compound  symmetry  system  functional  remark  result
CuNi3  Pm-3m  -  LDA  doubtful  density of states within about 0.2 eV of the Fermi level 1.229 states/eV per atom; mean Fermi velocity 2.556 10⁵ m/s; spin polarisation near the Fermi level -45.66 %
Ag5CuSn6  P-3m1, no. 164  -1.5% biaxial strain parallel to (0001)  PBE+D3(BJ)  -  density of states within about 0.4 eV of the Fermi level 0.352 states/eV per atom; mean in-plane stress, positive in tension -2.131 GPa
CaAl2ZrO6  R32, no. 155  at a pressure of 4.5 GPa  rigid-ion Morse (force field)  -  volume 9.7 Å³/atom
ordered AlSe0.75S0.25  P3m1, no. 156  +1.6% biaxial strain parallel to (0001)  PBE+D3(BJ)  without LO-TO splitting  top optical phonon 463 cm-1